borophosphosilicate glass (Si₂₈B₆P₄O₇₅, B:P:Si = 3:2:14), one triplet O2 molecule, lowest-energy solute site in one amorphous cell, centred 3.01 Å from the nearest atom of the solute-free host, minimum solute–host separation r(O–O) = 3.05 Å | rev-vdW-DF2 on r2SCAN+rVV10 geometries (remark: not checked against measurements; the glass is a bond-switching model; the search can miss sites where the gas takes an electron or reacts) | energy of solution from the gas phase (negative if energetically favourable): -0.24 eV
nickel monosilicide (NiSi) (Pnma), substitutional Ti impurity at the Si site (Ti_Si) | PBEsol on r2SCAN geometries (remark: not checked against measurements) | E_sol(Ti), μ_Ti = E_bulk(Ti), μ_Si = E_bulk(Si): 0.75 eV
methylated silica glass (SiCOH) with three Si atoms for every two methyl groups (simulation cell Si₂₇C₁₈O₄₅H₅₄), one H2O molecule, lowest-energy site in one cell, centered 2.63 Å from the nearest atom of the pristine glass, shortest contact H–O 2.05 Å | r2SCAN on r2SCAN+rVV10 geometries (remark: not checked against measurements; the glass is a bond-switching model) | energy of solution from the gas phase (negative if energetically favourable): -0.40 eV
ordinary-density a-SiO₂ constructed with a bond-switching algorithm, one Ne atom, lowest-energy site in one cell, centered 3.11 Å from the nearest atom of the pristine glass, shortest contact Ne–O 3.11 Å | rev-vdW-DF2 on r2SCAN+rVV10 geometries (remark: not checked against measurements; the glass is a bond-switching model) | energy of solution from the gas phase (negative if energetically favourable): -0.10 eV
a-C:H network whose H atomic fraction is 36% (represented by C₉₆H₅₄), one Kr atom, lowest-energy site in one cell, centered 2.38 Å from the nearest atom of the pristine glass, shortest contact Kr–H 2.60 Å | PBE0-D3(BJ) on r2SCAN+rVV10 geometries (remark: not checked against measurements; the glass is a bond-switching model) | energy of solution from the gas phase (negative if energetically favourable): 0.14 eV
Ti2AlC (P63/mmc), Cu on Al's site | PBEsol on r2SCAN geometries (remark: not checked against measurements) | E_sol(Cu), μ_Cu = E_bulk(Cu), μ_Al = E_bulk(Al): 1.50 eV
interstitial Rh in amorphous Si₃N₄, charge q = +2, EF − E_VBM = Eg/2, mean of the per-cell minimum-energy sites | HSE06 on r2SCAN geometries (remark: not checked against measurements; a learned potential made the glass; the guest binds to a flaw of the glass in some cells) | E_sol (ref. free Rh atom): -1.49 eV
interstitial Ni atom in OSG (SiCOH) with two methyl groups per three Si atoms, charge state 0, averaged over the lowest-energy site in each cell | r2SCAN+rVV10 on r2SCAN geometries (remark: not checked against measurements; the glass is a bond-switching model) | solution energy with respect to elemental bulk Ni: 2.86 eV | E_sol (ref. free Ni atom): -1.99 eV
extra Rh atom in organosilicate low-k glass (SiCOH) with one methyl group bonded to each Si, charge q = +2, EF − E_VBM = Eg/2, mean of the per-cell minimum-energy sites | HSE06 on r2SCAN geometries (remark: not checked against measurements; the glass is a bond-switching model) | E_sol (ref. free Rh atom): 1.47 eV
amorphous SiO₂ with one OH group per six Si atoms (Si₃₆O₇₅H₆ model), one NH3 molecule, lowest-energy site in one cell, centered 2.4 Å from the nearest atom of the pristine glass, shortest contact N–H 1.62 Å | PBE0-D3(BJ) on r2SCAN+rVV10 geometries (remark: not checked against measurements; the glass is a bond-switching model) | energy of solution from the gas phase (negative if energetically favourable): -0.83 eV
interstitial Cu atom in fluorinated silicate glass (SiOF) containing 7% F, charge q = -1, EF − E_VBM = Eg/2, mean of the per-cell minimum-energy sites | DD-PBE0 on r2SCAN geometries (remark: not checked against measurements; the glass is a bond-switching model) | E_sol (ref. free Cu atom): 2.68 eV
vitreous AlN, one H2O molecule, lowest-energy site in one cell, centered 2.48 Å from the nearest atom of the pristine glass, shortest contact H–N 1.62 Å | r2SCAN on r2SCAN+rVV10 geometries (remark: not checked against measurements; a learned potential made the glass; bonds of the glass change; for the intact gas, which may also react with the glass) | energy of solution from the gas phase (negative if energetically favourable): -0.04 eV
hydrogenated a-SiC containing 42 atom % H (Si₄₀C₄₄H₆₀ supercell), one HCl molecule, lowest-energy site in one cell, centered 2.25 Å from the nearest atom of the pristine glass, shortest contact H–C 1.79 Å | PBE0-D3(BJ) on r2SCAN+rVV10 geometries (remark: not checked against measurements; the glass is a bond-switching model; for the intact gas, which may also react with the glass) | energy of solution from the gas phase (negative if energetically favourable): -0.25 eV
an extra Rh atom in amorphous HfSiO4, charge +2, Fermi level at mid-gap, mean over cells' lowest sites | r2SCAN+rVV10 on r2SCAN geometries (remark: not checked against measurements; a learned potential made the glass) | solution energy with respect to elemental bulk Rh: 2.76 eV | E_sol (ref. free Rh atom): -3.02 eV
TaN (P-6m2), Co on N's site | PBEsol on r2SCAN geometries (remark: not checked against measurements) | solution energy of Co relative to bulk Co and N₂: 8.03 eV
interstitial Mg in amorphous GeO₂, charge state 0, averaged over the lowest-energy site in each cell | r2SCAN (remark: not checked against measurements; a learned potential made the glass) | solution energy with respect to elemental bulk Mg: -3.28 eV | E_sol (ref. free Mg atom): -4.99 eV